{"formula": "C₂H₃AgClN", "sg": "P2₁/m", "case": "under an applied pressure of 4.5 GPa", "xc": "HSE06+D3(BJ)", "lowest optical phonon at the zone centre (negative if imaginary) [cm⁻¹]": 37.01}
{"formula": "ScLa₂Ga₃", "sg": "P4/mmm", "xc": "vdW-DF3-opt1", "lowest optical phonon at the zone centre (negative if imaginary) [cm⁻¹]": 65.37}
{"formula": "NaGaAs", "sg": "C2/m", "case": "(001) plane strained biaxially by -3%", "xc": "DFT-PBEsol", "lowest optical phonon at the zone centre (negative if imaginary) [cm⁻¹]": 73.09}
{"formula": "CsK₂ScP₂O₈", "sg": "P-3m1", "case": "[11-20] axis strained uniaxially by -1.2%", "xc": "DFT-r2SCAN", "lowest optical phonon at the zone centre (negative if imaginary) [cm⁻¹]": 47.05, "mean electronic relative permittivity": 2.845, "long-wavelength refractive index (mean over directions)": 1.687}